Computed values

Within r2SCAN+rVV10, Se_W in free-standing monolayer 2H-WSe2 under 2% biaxial compressive strain is found to have a favoured charge state q for EF in the middle of the gap of 0.00 e.